Simulation summary

Compound  Space group  System  Method  Remark  r2SCAN saddle-point energy for N2 dissociation [eV]
YThSi2  C2/c  (001) surface  r2SCAN meta-GGA  on (001), next to Th and Y, at a higher saddle than the lowest, with the bond at 1.23 Å  -0.63